First-principles data

Task: estimate the ωB97M-V//ωB97X-D3(BJ) result for gaseous Ni(SiHCl2)(dmap) (dmap: 1-dimethylamino-2-propoxide) (remark: a ground state's spin is unsure).
Answer: energy of the singlet relative to the triplet 12.3 kJ/mol

Q: What does PW6B95-D3(BJ)//ωB97X-D3(BJ) give for gaseous NiH(dmap) (dmap: 1-dimethylamino-2-propoxide) (remark: the singlet is spin-contaminated, so the true gap may be twice this)?
A: The energy of the singlet relative to the triplet is 27.3 kJ/mol.